DD-r2SCAN gives the Hf self-interstitial in monoclinic HfO2 (M_tot = 1 μ_B at q = +1, M_tot = 0 μ_B at q = 0, metastable state at q = 0) a mass-weighted displacement ΔQ between charge states +1 and 0 of 2.51 amu^½ Å and a maximum displacement of any atom between the q = +1 and q = 0 geometries of 0.14 Å.
HISS gives Be on C's site in 4H-SiC (P63mc) (on the quasi-cubic site of C, net spin 2 μB at charge 0 and 1 μB at charge -1) (remark: the same atoms are lower as another defect; the spin is unsure) a mass-weighted displacement ΔQ between charge states 0 and -1 of 0.96 amu^½ Å and a maximum displacement of any atom between the q = 0 and q = -1 geometries of 0.08 Å.